DFT results

r2SCAN predicts that Cd₂CaCl₆ (P-31m) (remark: without LO-TO splitting) has a highest zone-center phonon of 257 cm⁻¹.